Calculated properties

MACE-MPA-0 (machine-learned potential) predicts that a (100) slab of intermetallic Co4Ni5 (I4/mmm) (film thickness 7.4 Å) has a surface energy of 2.68 J/m2.

PET-OMAD-S (machine-learned potential) gives the (10-11) surface of RhPt4 (R-3m) (7.1 Å film) a surface energy of 2.03 J/m2.

LDA gives a (11-20) slab of mercury tin sulfide (HgSnS) (P3m1) (film thickness 9.9 Å) (remark: doubtful: it includes the strain energy of another functional's geometry) a surface energy of 0.24 J/m2.

PET-OMAD-S (machine-learned potential) predicts that a (100) slab of yttrium copper sulfide (YCuS2) (Pnma) (film thickness 13.3 Å) has a surface energy of 0.55 J/m2.